Calculated properties

orthorhombic KPdPaS3 in Cmcm was studied in r²SCAN, where its ΔE_f equals -1.58 eV atom⁻¹.
Within r²SCAN+rVV10, orthorhombic Sn5Sb4Te in Immm is found to have a shortest Sn–Sb distance of 3.03 Å and a shortest Sn–Te distance of 3.06 Å.
Within r²SCAN, MgPt2Ga in I4/mmm is found to have an average atomic basin volume of magnesium from Bader analysis of 4.9 Å³, an average atomic basin volume of platinum from Bader analysis of 21.3 Å³ and an average atomic basin volume of gallium from Bader analysis of 12.2 Å³.
monoclinic AuNb(PO4)2 in C2/m was studied in r²SCAN, where its average atomic basin volume of gold from Bader analysis equals 32.6 Å³, its average atomic basin volume of niobium from Bader analysis equals 8.8 Å³, its average atomic basin volume of phosphorus from Bader analysis equals 2.8 Å³ and its average atomic basin volume of oxygen from Bader analysis equals 16.2 Å³.
Within r²SCAN+rVV10, monoclinic AlICl6 in P2_1 is found to have an effective electron mass at 2° to the c direction of 3.8 m_0, an electron effective mass along b of 13 m_0 and an effective mass of conduction electrons along a direction inclined 2° to the reciprocal lattice vector a* of 28 m_0.
monoclinic Co3(C2O4)(SeO3)2 in C2/m was studied in r²SCAN+U, where its conduction-band effective mass at 10° from the normal to the (001) plane equals 1.8 m_0, its electron effective mass at 10° from the a axis equals 2.8 m_0 and its electron effective mass along b equals 5.3 m_0.
Within r²SCAN, monoclinic Nb2SnC in C2/m is found to have a Nb-4d N(E_F) per eV per Nb atom of 0.73, a Sn-5s N(E_F) per eV per Sn atom of 0.050, a Sn-5p N(E_F) per eV per Sn atom of 0.25 and a C-2p N(E_F) per eV per C atom of 0.082.
Within r²SCAN, AgTeSe2 in I4/mmm is found to have a ħω_p (intraband, unscreened) of 7.22 eV, an energy of the lowest-lying plasmon of 3.38 eV, a width Δ(ħω) of the transparency band above the plasmon of 0.00 eV, a −ε′/ε″ (633 nm) of 4.3, an opaque-surface solar absorptance α_sol of 13 % and a light transmittance τ_v of a 10 nm layer of 46 %.
Within r²SCAN, orthorhombic La4ScAg3 in Pmmm is found to have a ΔE_f of -0.15 eV atom⁻¹.
monoclinic Hf2Rh2BiSb in Pm was studied in r²SCAN, where its shortest Hf–Rh distance equals 2.67 Å, its shortest Rh–Sb distance equals 2.70 Å and its shortest Rh–Bi distance equals 2.74 Å.
Within r²SCAN, monoclinic Ca4PdN in C2/c is found to have a 46 component of the elastic stiffness tensor in Voigt notation of 1.6 GPa.
Within r²SCAN, monoclinic Ca2Pd2Si in C2/c is found to have a shortest Pd–Si distance of 2.46 Å and a shortest Ca–Pd distance of 3.03 Å.
Within r²SCAN, orthorhombic Y2Zn2In in Cmmm is found to have an electric field gradient (EFG) V_zz at yttrium nuclei of -1.90 ×10²¹ V/m², an yttrium electric field gradient (EFG) asymmetry parameter of 0.01, an electric field gradient (EFG) V_zz at zinc nuclei of -4.61 ×10²¹ V/m², a zinc electric field gradient (EFG) asymmetry parameter of 1, a size of the Zn NMR quadrupolar coupling C_Q of 13.6 MHz and a highest zero-field quadrupole resonance frequency of the Zn nuclei of 3.60 MHz.
orthorhombic SrScPO in Pmc2_1 was studied in HSE06, where its calculated bandgap energy equals 2.21 eV.
Within r²SCAN, hexagonal SrLa5Al3 in P6_3/mcm is found to have an ε_2 at 0.5 eV excluding the intraband (Drude) term of 52, an ε_2 at 0.75 eV excluding the intraband (Drude) term of 37, an ε_2 at 1 eV excluding the intraband (Drude) term of 38, an ε_2 at 1.25 eV excluding the intraband (Drude) term of 35, an ε_2 at 1.5 eV excluding the intraband (Drude) term of 30 and an ε_2 at 2 eV excluding the intraband (Drude) term of 21.
Within r²SCAN, monoclinic SrTa2O6 in C2/m is found to have an average atomic basin volume of strontium from Bader analysis of 17.4 Å³, an average atomic basin volume of tantalum from Bader analysis of 9.6 Å³ and an average atomic basin volume of oxygen from Bader analysis of 16.0 Å³.
Within r²SCAN, orthorhombic YFeC in Imma is found to have an average spin moment per Fe atom including induced moments of 1.34 μB.
Within r²SCAN, monoclinic Yb3Re2O10 in C2/m is found to have a ρ × λ (worst axis) of 150 ×10⁻¹⁶ Ω m² and a spin polarisation of the current of -99 %.
tetragonal ordered Zr0.5Ti0.5SiSe in P4mm was studied in r²SCAN, where its bulk modulus B_0 equals 54 GPa.
monoclinic AcAgCl4 in C2/m was studied in r²SCAN+rVV10, where its average atomic basin volume of silver from Bader analysis equals 20.7 Å³, its average atomic basin volume of actinium from Bader analysis equals 23.7 Å³ and its average atomic basin volume of chlorine from Bader analysis equals 29.1 Å³.
Within r²SCAN, tetragonal Li3B5O8(OH)2 in P4_12_12 is found to have an electric field gradient (EFG) V_zz at hydrogen nuclei of 3.78 ×10²¹ V/m², a hydrogen electric field gradient (EFG) asymmetry parameter of 0.09, a size of the H NMR quadrupolar coupling C_Q of 0.261 MHz and a highest zero-field quadrupole resonance frequency of the H nuclei of 0.202 MHz.
Within r²SCAN, Sr3LaMg4 in P4/mmm is found to have a ΔE_f of -0.06 eV atom⁻¹.
Within r²SCAN, MgWNi6 in P4/mmm is found to have an average atomic basin volume of magnesium from Bader analysis of 4.8 Å³, an average atomic basin volume of tungsten from Bader analysis of 13.2 Å³ and an average atomic basin volume of nickel from Bader analysis of 12.5 Å³.
cubic CoRuZnSn in F-43m was studied in r²SCAN, where its calculated bandgap energy equals 0.00 eV.